Ba₃Zr₂VO₉ (C2/m, #12)
functional: r²SCAN+U
2p orbital population per O atom (occupied states): 5.1
occupied O 2p band centre relative to the VBM: -2.98 eV

LaY₂Mg₃RhIr₂ (Amm2, #38)
functional: DFT-r2SCAN
5d orbital population per La atom (occupied states): 2.5
EF-referenced center of mass of the occupied La 5d partial DOS: -2.59 eV
4f orbital population per La atom (occupied states): 0.2
EF-referenced center of mass of the occupied La 4f partial DOS: -1.91 eV
4d orbital population per Y atom (occupied states): 2.1
EF-referenced center of mass of the occupied Y 4d partial DOS: -2.50 eV

SrY5Se6 (C2/m)
functional: r²SCAN+rVV10
4d orbital population per Y atom (occupied states): 2.2
4p orbital population per Se atom (occupied states): 4.7
EF-referenced center of mass of the occupied Se 4p partial DOS: -5.13 eV

zinc-blende GaSb (F-43m)
functional: r²SCAN+rVV10
4s orbital population per Ga atom (occupied states): 1.1
occupied Ga 4s band centre relative to the VBM: -7.04 eV
4p orbital population per Ga atom (occupied states): 2.0
5s orbital population per Sb atom (occupied states): 1.4
occupied Sb 5s band centre relative to the VBM: -9.71 eV
5p orbital population per Sb atom (occupied states): 3.4

Eu₅Ge₃ (I4/mcm, #140)
functional: DFT-r2SCAN
4p orbital population per Ge atom (occupied states): 3.0
EF-referenced center of mass of the occupied Ge 4p partial DOS: -1.54 eV

NiCu2Au2 (C2/m)
functional: DFT-r2SCAN
3d orbital population per Ni atom (occupied states): 9.0
EF-referenced center of mass of the occupied Ni 3d partial DOS: -1.06 eV
3d orbital population per Cu atom (occupied states): 9.8
EF-referenced center of mass of the occupied Cu 3d partial DOS: -2.58 eV
5d orbital population per Au atom (occupied states): 9.7
EF-referenced center of mass of the occupied Au 5d partial DOS: -4.91 eV

LiSr₂OsN₄ (P2₁/m, #11)
functional: DFT-r2SCAN
5d orbital population per Os atom (occupied states): 5.2
occupied Os 5d band centre relative to the VBM: -6.69 eV
2p orbital population per N atom (occupied states): 4.3
occupied N 2p band centre relative to the VBM: -4.31 eV

Rb5Pu2F12 (C2/m)
functional: r²SCAN+U
4p orbital population per Rb atom (occupied states): 6.0
EF-referenced center of mass of the occupied Rb 4p partial DOS: -11.07 eV
6d orbital population per Pu atom (occupied states): 1.1
EF-referenced center of mass of the occupied Pu 6d partial DOS: -5.88 eV
5f orbital population per Pu atom (occupied states): 4.8
EF-referenced center of mass of the occupied Pu 5f partial DOS: -2.21 eV

Mg₃RhAu₂In₃ (P6̄2m, #189)
functional: DFT-r2SCAN
4d orbital population per Rh atom (occupied states): 8.6
EF-referenced center of mass of the occupied Rh 4d partial DOS: -2.39 eV
5d orbital population per Au atom (occupied states): 9.7
EF-referenced center of mass of the occupied Au 5d partial DOS: -5.10 eV
5s orbital population per In atom (occupied states): 1.4
EF-referenced center of mass of the occupied In 5s partial DOS: -5.96 eV

Ba₆Bi₃As (P2₁/c, #14)
functional: r²SCAN+rVV10
4s orbital population per As atom (occupied states): 1.8
occupied As 4s band centre relative to the VBM: -8.79 eV
4p orbital population per As atom (occupied states): 5.0
occupied As 4p band centre relative to the VBM: -0.91 eV

Sc₅GaSn₃ (P6₃/mcm, #193)
functional: DFT-r2SCAN
3d orbital population per Sc atom (occupied states): 1.9
EF-referenced center of mass of the occupied Sc 3d partial DOS: -1.53 eV
4s orbital population per Ga atom (occupied states): 1.3
EF-referenced center of mass of the occupied Ga 4s partial DOS: -6.30 eV
4p orbital population per Ga atom (occupied states): 2.3
EF-referenced center of mass of the occupied Ga 4p partial DOS: -2.43 eV

Pr5Si2O8(SeO3)3F (P-1)
functional: DFT-r2SCAN
5d orbital population per Pr atom (occupied states): 1.1
occupied Pr 5d band centre relative to the VBM: -2.99 eV
3p orbital population per Si atom (occupied states): 0.9
occupied Si 3p band centre relative to the VBM: -3.62 eV
4p orbital population per Se atom (occupied states): 2.1
occupied Se 4p band centre relative to the VBM: -4.82 eV